DFT results

Within r2SCAN meta-GGA, Y4AuZn (P4/mmm) is found to have a DOS within ~0.2 eV of EF of 1.280 states/eV per atom. Within DFT-LDA, La2PdAl (P4/mmm, tetragonal) is found to have a DOS within ~0.2 eV of EF of 0.878 states/eV per atom and a mean Fermi speed of 4.191 10⁵ m/s. Cd3SnS3Te (Amm2, orthorhombic) was studied in DFT (PBEsol), where its DOS within ~0.2 eV of EF equals 0.147 states/eV per atom. BaSr2Ca3 (P4/mmm) (+2% biaxial strain in the (100) plane) was studied in DFT (PBEsol), where its DOS within ~0.2 eV of EF equals 1.470 states/eV per atom, its strain energy equals 0.574 meV/atom and its mean in-plane stress σ∥ (positive = tensile) equals 0.133 GPa.